Computed values

PET-MAD-S 1.6+D3(BJ) (machine-learned potential) gives Fr3HCl2 (space group P-3m1, #164) a cell volume per atom of 38.7 Å^3/atom.
LAK predicts that AgI4 (space group C2/m, #12) (remark: doubtful: it includes the strain energy of another functional's geometry) has an enthalpy of formation of -0.29 eV atom⁻¹.
optB86b-vdW predicts that Sn4Se5S3 (space group Pm, #6) (remark: doubtful) has a me* of 0.51 m_0.
r2SCAN+SOC gives Ag5Cu3 (space group P2/m, #10) (+1.6% biaxial strain in the (001) plane) a DOS within ~0.2 eV of EF of 0.300 states/eV per atom.
GGA-PBEsol predicts that V3As2 (space group P4/m, #83) has an enthalpy of formation of -0.52 eV atom⁻¹.
rVV10 gives carbon dioxide (CO2) (space group Pbcn, #60) an energy difference ΔE with respect to the Cmce phase of 4.97 meV atom⁻¹.
HSE06+D3(BJ) predicts that Hf5Se9Te (space group P3m1, #156) (+2% biaxial strain in the (0001) plane) has a calculated min. direct gap of 1.071 eV.
r2SCAN meta-GGA gives Ba2NiLi3Si2 (space group P3m1, #156) a DOS within ~0.2 eV of EF of 0.404 states/eV per atom, a GH of 15.89 GPa, a Young's modulus (Voigt–Reuss–Hill average) of 41.95 GPa, a second-order elastic constant C11 of 90.87 GPa, a second-order elastic constant C12 of 28.41 GPa and a second-order elastic constant C13 of 10.07 GPa.
r2SCAN+D3(BJ) predicts that Pb2TeSe6 (space group P-31m, #162) has a DOS within ~0.2 eV of EF of 0.539 states/eV per atom.
r2SCAN meta-GGA predicts that Au8Cd3 (space group C2/m, #12) has a density of 15.96 g/cc, a nearest-neighbor distance averaged over all atoms of 2.915 Å, a lattice parameter along the a axis of 9.414 Å, a unit-cell parameter b of 4.109 Å, a c-axis lattice parameter of 10.61 Å and an angle β between the conventional lattice vectors a and c of 104.2 deg.
HISS predicts that C10H12N4O5Se (space group P1, #1) has a calculated min. direct gap of 4.595 eV.
HSE06 hybrid DFT gives PbHfS3 (space group R-3, #148) (+2.25% shear strain between [11-20] and [0001]) a nearest-neighbor distance averaged over all atoms of 2.576 Å, a minimum first-shell distance around S of 2.511 Å and a maximum first-shell bond length around sulfur of 2.580 Å.
HSE06 hybrid DFT predicts that B4BiAsSb2 (space group Amm2, #38) (-0.8% biaxial strain in the (001) plane) has a calculated band-gap energy of 1.00 eV.
r2SCAN+D3(BJ) gives CTe2 (space group P42/mnm) (at 2 GPa) a calculated min. direct gap of 1.236 eV.
HSE06 hybrid DFT gives BaBi2ZrO6 (space group R3, #146) a density of 7.446 g/cc, a nearest-neighbor distance averaged over all atoms of 2.183 Å, a lattice parameter along the a axis of 6.101 Å, a c-axis lattice parameter of 15.41 Å and a mean Ba-site bond distance (CN = 6) of 2.683 Å.
HSE06 hybrid DFT predicts that NiCdF6 (space group R-3) (-2% uniaxial strain along [0001]) has a calculated min. direct gap of 3.855 eV and a directional harmonic mean hole mass ⟨1/mh*⟩⁻¹ of 3.211 m_0.
BLYP predicts that TaRuCu3Pt (space group Cc) (remark: doubtful: it includes the strain energy of another functional's geometry) has a total energy with respect to the R3m-ordered phase of -9.598 meV atom⁻¹.
PBEsol+DMFT predicts that HgFeRh4Al2 (space group P4/mmm, #123) has a largest long-lived d-shell local moment in the paramagnetic state of 3.002 Bohr magnetons and a max. instantaneous d moment of 3.131 Bohr magnetons.
r2SCAN+D3(BJ) gives Pt5SSe8Te (space group P3m1) (+2.25% biaxial strain in the (0001) plane) a cell volume per atom of 20.9 Å^3/atom.
r2SCAN+SOC gives Ba2MgAgAl4 (space group C2/m, #12) (-0.8% uniaxial strain along [010]) a DOS within ~0.2 eV of EF of 0.586 states/eV per atom.
rVV10 gives Pb2Se3 (space group R-3m) (on the lattice of Sn2Se3) a calculated band-gap energy of 0.00 eV.
HSE06+D3 gives antimony selenobromide (SbSeBr) (space group P3m1, #156) a strong optical absorption onset E_onset at 10 μm⁻¹ of 2.426 eV, a reflectance (589 nm) of 30.79 %, a n at 589 nm of 3.454, a k at 589 nm of 0.353, a n at 193 nm of 1.224 and a k at 193 nm of 2.326.
GGA-PBEsol gives Zr3Pd4In2 (space group P-3m1) a cell volume per atom of 17.9 Å^3/atom.
r2SCAN+rVV10 predicts that Cu2Ag6In (space group Immm, #71) has an enthalpy of formation of 0.05 eV atom⁻¹.
r2SCAN0 predicts that SrRuTeO6 (space group P312, #149) has a total magnetic moment per atom of 0.22 Bohr magnetons per atom.
PBEsol+DMFT gives Mn2Pd2Ni3 (space group C2/m) a largest long-lived d-shell local moment in the paramagnetic state of 3.713 Bohr magnetons and a max. instantaneous d moment of 3.838 Bohr magnetons.
r2SCAN meta-GGA gives NbAg5 (space group P4/mmm) an enthalpy of formation of 0.11 eV atom⁻¹.
HSE06 hybrid DFT predicts that Ti3V3MoCo (space group R-3) has a DOS within ~0.4 eV of EF of 0.753 states/eV per atom.
HSE06 hybrid DFT gives LuScGe2O7 (space group C2, #5) a calculated min. direct gap of 5.896 eV and a directional harmonic mean hole mass ⟨1/mh*⟩⁻¹ of 2.058 m_0.
GGA-PBEsol predicts that WO3 (space group Pbcn) (at 4 GPa) (remark: doubtful: the result may have an error that comes from the set-up or the analysis) has a me* of 0.36 m_0. When WO3 (P21/c) at ambient pressure is measured, the electron mass is 0.9 m_e (298 K, approximate value).
DFT-LDA gives Cu2GeSeTe2 (space group Cmc21, #36) a DOS within ~0.4 eV of EF of 0.341 states/eV per atom.
r2SCAN+D3(BJ) predicts that 3R-niobium disulfide has an enthalpy of formation of -1.28 eV atom⁻¹. Measurements on NbS2 (phase not stated) find a formation enthalpy of -1.23 eV/atom (298.15 K).